formula	symmetry	system	functional	result
CaCrO3	Pnma	-	r2SCAN+U	shear modulus G 109 GPa; modulus of elasticity in tension 277 GPa
TlAgMoS₄	I4̄	-	r2SCAN+rVV10	volume 24.9 Å^3/atom
CuV₈O₂₀	P2/m	-	r2SCAN meta-GGA	bulk elastic modulus 73 GPa
Ni₆Ir	P1̄	-	r2SCAN meta-GGA	calculated band-gap energy 0.00 eV
La₃V₄O₁₂	P2₁/m	-	r2SCAN meta-GGA	shear modulus G 97 GPa; modulus of elasticity in tension 249 GPa
RuNF₂	P2₁/c	-	r2SCAN+rVV10	volume 11.4 Å^3/atom
Ga₂O₂(SeO₃)	P2₁/c	-	r2SCAN+rVV10	mass per unit volume 4.56 g/cm3; energy above the lowest-energy combination of other phases 32 meV per atom; atomisation energy per atom 4.48 eV atom⁻¹
Ti₁₁CrGa₆	P6̄2m	double counting: fixed, bands: pbesol, kelvin: 300	PBEsol+DMFT at 300 K with a fixed double counting	magnetic-ion share of the DMFT DOS at the gap edge where that share is smaller (0 if gapless or if a wide band sets the gap) 0.00 %
NaFe₄In₂SbO₁₂	P2₁/c	-	r2SCAN+U	energy gain ΔE of the spin-spiral (SS) state vs. the lowest collinear state 6.4 meV per magnetic atom
CuPdTe₃	P3̄m1	-	r2SCAN meta-GGA	magnetic moment 0.00 Bohr magnetons per atom
AlSiTe₃	P3̄1m	-	r2SCAN meta-GGA	mass per unit volume 4.75 g/cm3; atomisation energy per atom 3.35 eV atom⁻¹
Ba₂V₃MoO₄F₁₇	P1	start: r²SCAN	G₀W₀@r2SCAN	minimum direct gap from r²SCAN-based G₀W₀ 7.50 eV; lowest direct bandgap relative to the fundamental bandgap (one-shot GW from r2SCAN) 0.00 eV
La2NI3	Cmme	-	vdW-DF-cx	mass per unit volume 5.52 g/cm3; energy above the lowest-energy combination of other phases 34 meV per atom
Fe₃ScRh₂O₉	P6₃/mcm	-	r2SCAN+U	magnetisation μ₀M with spins free to rotate 0.00 T; net moment per magnetic atom from an unconstrained noncollinear calculation 0.00 μ_B
caesium metaphosphate	P2₁/c	-	r2SCAN0	volume 18.5 Å^3/atom
Ti₃MoN₅	C2/m	-	r2SCAN meta-GGA	mass per unit volume 5.58 g/cm3; atomisation energy per atom 6.31 eV atom⁻¹; electronic density of states at the Fermi level N(EF) 0.23 per eV per atom